Computed values

With r²SCAN, we obtain for Ag2BiInS4 [P2/c] an atomic volume of 21.2 Å³ per atom.